Calculated properties

YAgAl in P31m, Pb_Ag center (next to 6 Al and 3 Y), 1 out of 9; HSE06; density of states within about 0.4 eV of the Fermi level 0.360 states/eV per atom
SrHfO₃ in R3̄, Hfᵢ× center, 30-atom simulation cell, with respect to the elemental phases; HSE06 (remark: doubtful: it includes the strain energy of another functional's geometry); formation energy 4.5 eV
Mg2Ga4SnGeN8 in Amm2; HSE06; onset of strong absorption (10 per μm) 4.278 eV; reflectance at 589 nm 15.42 %; refractive index at 589 nm 2.293; extinction coefficient at 589 nm 0.005; refractive index at 193 nm 2.705; extinction coefficient at 193 nm 0.656
Nb₃TeI₇ in P3m1, freestanding sheet, 1-layer-thick film; LDA (remark: doubtful); electron affinity 4.4 eV
TaCr₃S₈ in R3̄m; HSE06; largest spin moment on one atom 2.884 μB
Hf₂N₂Se(112̄0) surface in P6₃/mmc, 7.2 Å thick; r2SCAN; ionization potential 6.2 eV
Zr₂Pd₄ZnAl in P3̄m1, Zr_Al× center, 72-atom simulation cell, with respect to the elemental phases; MACE-MPA-0 (machine-learned potential); formation energy 1.4 eV
SnSi3 in Pm, neutral Sn vacancy (site 1 of 3), 24-atom cell; LDA; density of states within about 0.4 eV of the Fermi level 0.172 states/eV per atom
RuCoNi₃Ag₃ in P1; PET-OMat-S (machine-learned potential); volume 14 Å³/atom
MnCr₂TaO₈(100) surface in Cmmm, 9.5 Å thick; PBEsol (remark: not the ground state); work function 5.5 eV
Hf₄ZnInN₂ in P6̄m2; HSE06; density of states within about 0.4 eV of the Fermi level 0.259 states/eV per atom
CaPt3Ga2 in P6/mmm; PBEsol; shear modulus (Hill average) 74.08 GPa; Young's modulus (Hill average) 191.1 GPa; elastic constant C11 244.4 GPa; elastic constant C12 78.71 GPa; elastic constant C13 109.9 GPa; elastic constant C33 292.1 GPa
MgCuP(101̄0) surface in P6₃mc, 10.2 Å thick; HSE06; electron affinity 4.0 eV
Ti₄SnBiN₂ in P6̄m2, Fe_Bi center, 1 out of 4; r2SCAN; lattice constant a 3.169 Å; lattice constant c 13.44 Å; mean distance from the doped site to its 12 nearest neighbours 3.048 Å; change in volume per atom -2.542 %
Ca₂Pd₂Cu in C2/m, Pt_Pd center, 1 out of 12; HSE06; density of states within about 0.4 eV of the Fermi level 0.277 states/eV per atom
UCuC₂(100) surface in P4/nmm, 5.2 Å thick; PBEsol; work function 3.5 eV